{"formula": "MgIn4Ga", "sg": "Pmmm", "xc": "r2SCAN meta-GGA", "optical absorption per unit volume of a small spherical particle in water between 400 and 700 nm [μm²/μm³]": 4.8, "optical absorption per unit volume of a small spherical particle in water between 700 and 1350 nm [μm²/μm³]": 1.3}
{"formula": "GaZnPt2Ba", "sg": "I-4m2, tetragonal", "xc": "r2SCAN meta-GGA", "optical absorption per unit volume of a small spherical particle in water between 400 and 700 nm [μm²/μm³]": 20, "optical absorption per unit volume of a small spherical particle in water between 700 and 1350 nm [μm²/μm³]": 6.6}